Computed values

Crystal, Space group, Functional, Remark, ΔH_mix relative to TiWPt2Si4 (P2/m) and TiWCo2Si4 (P2/m) [meV/atom]
Ti2W2Co3PtSi8, "C2/m, monoclinic", GGA-PBEsol, doubtful: the cell and its end members may not have kept one structure, 7.565